{"compound": "HfO₂ (amorphous, 6.7 surface F per nm²)", "system": "F atom (bonded to Xe) of intact adsorbed XeF2, areal coverage of 0.84 per square nanometer", "method": "PBEsol ΔSCF on r2SCAN+rVV10 geometries", "remark": "not checked against measurements; one small patch, and a learned potential made the glass; the surface is metastable, as it has a lower form; at best metastable, as a reacted form is lower; less sure, as electrons probably drifted into a level that the hole pulls down", "ΔBE(F 1s) vs. F bonded to Xe in XeF₂(g) [eV]": -0.72}
{"compound": "bare m-ZrO₂(-111) surface", "system": "F atom (bonded to C; one of 3 alike) of intact adsorbed CF3COOH, areal coverage of 0.75 per square nanometer", "method": "PBEsol ΔSCF on r2SCAN+rVV10 geometries", "remark": "not checked against measurements; at best metastable, as a reacted form is lower; a bond of the surface opens", "ΔBE(F 1s) vs. F bonded to C in CF₃COOH(g) [eV]": -1.79}
{"compound": "AlN(0001) slab with a mixed top termination of 75% Al–OH and 25% Al–H₂O", "system": "F atom (no bond to the surface; accepting 3 H bonds from O) of reacted HF (split into F (with no bond to the surface) and H (on O)), areal coverage of 1.00 per square nanometer", "method": "r2SCAN ΔSCF on r2SCAN+rVV10 geometries", "remark": "not checked against measurements; the slab has an unscreened polarization field; the surface is metastable, as it has a lower form; other products may be lower", "ΔBE(F 1s) vs. F bonded to H in HF(g) [eV]": -5.08, "initial-state term of ΔE_B(F 1s) relative to F attached to H in HF gas [eV]": -1.94, "final-state term of ΔBE(F 1s) vs. gas-phase HF (reference F bonded to H) [eV]": -3.14}
{"compound": "hydroxylated (001) surface of anatase TiO₂ with 4.7 terminal OH groups per nm²", "system": "F atom (bonded to Xe; accepting an H bond from O) of intact adsorbed XeF2, areal coverage of 0.78 per square nanometer", "method": "HSE06 ΔSCF on r2SCAN+rVV10 geometries", "remark": "not checked against measurements; the real surface's full reconstruction is left out; at best metastable, as a reacted form is lower; less sure, as electrons probably drifted into a level that the hole pulls down", "ΔBE(F 1s) vs. F bonded to Xe in XeF₂(g) [eV]": -0.54}